Computed values

Q: What does r2SCAN give for CaYPd4Ge2 (space group P-6m2)?
A: The volume is 19 Å³/atom.